First-principles data

Formula	Space group	Theory	Remark	Alloy formation enthalpy from the P-4m2 parent compounds W5MoAl2 and W5MoNi2 [meV atom⁻¹]
W5MoAlNi	Pmm2, #25	revTPSS	doubtful: it includes the strain energy of another functional's geometry	3.775